Calculated properties

formula; system; method; remark; lg(D / cm² s⁻¹) at 100 °C, Fermi level at EC, with trapping at charge 0; lg(D / cm² s⁻¹) at 200 °C, Fermi level at EC, with trapping at charge 0; lg(D / cm² s⁻¹) at 300 °C, Fermi level at EC, with trapping at charge 0; lg(D / cm² s⁻¹) at 400 °C, Fermi level at EC, with trapping at charge 0
vacant O site in low-density amorphous InGaZnO₄ (mass density 5.24 g/cm³); 168-atom sample no. 7; HSE06 (relaxed in HSE06) + transition-state theory with r2SCAN prefactors; "a learned potential made the glass; not checked against measurements; corrected for the glass's own relaxation; a lower path may be missing"; -25.0; -19.7; -16.3; -13.9